Computed values

Pb₄TeS₂Se [Pmmm, orthorhombic] by PBEsol (remark: doubtful: the cell and its end members may not have kept one structure) → mixing enthalpy with respect to Pmmm Pb₄S₃Se and Pmmm Pb₄Te₃Se 42.61 meV/atom
Pb₄Te₂SSe [Pmmm, orthorhombic] by LDA (VWN) (remark: doubtful: it includes the strain energy of another functional's geometry) → mixing enthalpy with respect to Pmmm Pb₄S₃Se and Pmmm Pb₄Te₃Se 50.32 meV/atom